Computed values

HSE06 at r2SCAN's lattice predicts that the Si-Ti pair (Si_N–Ti_Si) in beta-silicon nitride (Cs-symmetric defect, net charge +2) (remark: the ground state's spin is unsure) has a bond length Si-N (the shortest at the defect) of 1.666 Å.
PBEsol at r2SCAN's lattice predicts that the Si-Ti pair (Si_Al–Ti_Al) in 2H-aluminum nitride (C1-symmetric defect with net charge -1) has a bond length Si-N (the shortest at the defect) of 1.692 Å.